DFT results

crystal; space group; method; maximum thickness-shear electromechanical coupling coefficient k² [%]; highest e31,f under substrate clamping [C m⁻²]; (e31,f²/ε)_max [GPa]
15R-zinc monosulfide; R3m; r2SCAN; 0.6; 0.18; 0.4
Cu3PSe2S2; Pmn2_1; r2SCAN; 0.2; 0.14; 0.18
dicesium trisulfide; Cmc2_1; r²SCAN+rVV10 and r²SCAN; 1.6; 0.17; 0.53
AgAl5Se8; P-42m; r²SCAN+rVV10 and r²SCAN; 0.9; 0.18; 0.46